DFT results

MACE-MPA-0 (machine-learned potential) predicts that Mn5NiCo6 in Cmmm, orthorhombic has a min. optical phonon freq. at Γ (imag. as negative) of 83.83 cm-1. PBEsol gives TaCu2 in I4/mmm, tetragonal a min. optical phonon freq. at Γ (imag. as negative) of 141.3 cm-1. PBEsol predicts that Eu2Zn2GeSn in P-6m2, hexagonal has a min. optical phonon freq. at Γ (imag. as negative) of -55.57 cm-1. PBEsol predicts that Pt8Cu in I4/mmm, tetragonal has a min. optical phonon freq. at Γ (imag. as negative) of 97.40 cm-1. r2SCAN gives Ba2PtIrSb2 in P-6m2, hexagonal a min. optical phonon freq. at Γ (imag. as negative) of 38.78 cm-1. PET-MAD-S 1.6 (machine-learned potential) predicts that TaHfC2 in C2/m has a min. optical phonon freq. at Γ (imag. as negative) of 87.15 cm-1. PBEsol predicts that CrFe2Si3 in Cmmm has a min. optical phonon freq. at Γ (imag. as negative) of 180.6 cm-1. LDA+U gives ScCr2AlO6 in R3, rhombohedral a min. optical phonon freq. at Γ (imag. as negative) of 240.5 cm-1.